Calculated properties

hexagonal lanthanum oxide (space group P-3m1), nickel dopant on a lanthanum site (Ni_{La}), charge -2, spin 1/2, about C1 symmetry, nucleus: La with 7 O at 2.37 to 2.72 Å and 1 Ni at 3.02 Å, 3.02 Å from the atom with the most spin by HSE06 (remark: hardly checked against measurements for such a metal; the isotropic part lacks core polarization) => isotropic HFCC for lanthanum-139 -5.76 MHz, anisotropic ¹³⁹La hyperfine coupling constant b (A∥ = a + 2b) -0.66 MHz